Computed values

formula & space group & method & result \\
\hline
orthorhombic SrCu$_{2}$Al$_{3}$ & Cmcm, #63 & DFT-r2SCAN & mean Bader basin volume V$_{Bader}$ of Sr 19.9 Å³; mean Bader basin volume V$_{Bader}$ of Cu 21.4 Å³; mean Bader basin volume V$_{Bader}$ of Al 15.7 Å³ \\
monoclinic TlAgZn$_{2}$Cl$_{6}$ & C2/c, #15 & r2SCAN+rVV10 & distance to the convex hull 41 meV/atom; cohesive energy per atom 2.88 eV per atom; ρ 4.06 g cm⁻³; formation energy with SOC -1.182 eV per atom \\
tetragonal BaPd$_{4}$Ga$_{8}$ & I4/mmm, #139 & DFT-r2SCAN & ρλ product along the least favorable axis 29.5 ×10⁻¹⁶ Ω m² \\
trigonal KTlZnF$_{6}$ & P$\bar{3}$1c, #163 & DFT-r2SCAN & r2SCAN gap without SOC 3.48 eV \\
tetragonal Sr$_{2}$Ni$_{3}$PtSb$_{4}$ & P$\bar{4}$m2, #115 & DFT-r2SCAN & DOS(E$_{F}$) (with SOC) 0.55 per eV per atom \\
C16H15NO4 & P-1 & r2SCAN+rVV10 & electric field gradient V$_{zz}$ at N -7.64 ×10²¹ V/m²; EFG asymmetry (N) 0.08; absolute value of eQV_zz/h at the nitrogen nucleus 3.78 MHz; highest-frequency N NQR line 2.91 MHz \\
Hf2Pd3Cu & P4mm & DFT-r2SCAN & R at λ = 450 nm 42 %; R at λ = 550 nm 37 %; R at λ = 633 nm 32 %; R at λ = 650 nm 32 % \\
TiCl4 & P21/c & DFT-HSE06 & calculated band-gap energy 4.63 eV \\